Calculated properties

We ran DFT (PBEsol) on B2NP (#115) (+4.5% uniaxial strain parallel to [001]) and found that its shear modulus (VRH average) is 202.8 GPa, its aggregate Young's modulus Y (VRH) is 458.5 GPa, its elastic stiffness constant C11 is 503.5 GPa, its elastic stiffness constant C12 is 28.47 GPa and its elastic stiffness constant C13 is 76.18 GPa.